DFT results

Ag2CO3 (P21/m), Pt substituting for Ag, 1 in 12 | TASK | net spin magnetic moment per cell: 1.001 Bohr magnetons | maximum site-projected spin moment: 0.445 Bohr magnetons
Sc3In2Al2N7 (R-3m), Zn-on-In substitution (Zn_In), 25% Zn doping | PBEsol | net spin magnetic moment per cell: 0.926 Bohr magnetons | maximum site-projected spin moment: 0.300 Bohr magnetons